{"formula": "amorphous InGaZnO4 of low density (5.24 g/cm³)", "case": "O atom (bonded to 2 In and 2 Zn; 3.64 Å from the defect) at interstitial H (charge +1; as a hydroxyl; nearest metals Zn at 2.5 Å, Zn at 2.5 Å, In at 2.8 Å, In at 2.8 Å and Ga at 2.9 Å)", "xc": "LAK on r2SCAN geometries", "remark": "such values missed their lab check; a learned potential made the glass; includes a lasting rearrangement of the glass", "quadrupole coupling C_Q of ¹⁷O [MHz]": -1.82}